{"formula": "reactant complex (RC) for gas-phase formation of MoO(OSiCl(OSiH3)2)Cl3 from MoOCl4 and Si(O)(OSiH3)2", "case": "singlet; second reactant: a molecular model of a silanone, which is an Si=O; surface modeled: silica", "xc": "ωB97X-D3(BJ)", "relative entropy at 298 K and 1 bar (vs. separated reactants) [J/(mol K)]": -185.7, "molybdenum–oxygen interatomic distance for the additional bond joining the reactants [Å]": 2.28, "MBO of the extra Mo–O bond between the two reactants": 0.26, "total Hirshfeld charge of the reactant 1 fragment [e]": 0.34}
{"formula": "gas-phase Nb(CH3O)5 + AlH3 ligand-exchange product complex before dissociation into NbH(CH3O)4 and AlH2(CH3O)", "case": "singlet", "xc": "ωB97X-D3(BJ)", "relative entropy at 298 K and 1 bar (vs. separated reactants) [J/(mol K)]": -181.5, "oxygen–aluminum interatomic distance for the additional bond joining the reactants [Å]": 1.83, "MBO of the extra O–Al bond between the two reactants": 0.67, "total Hirshfeld charge of the reactant 1 fragment [e]": 0.18}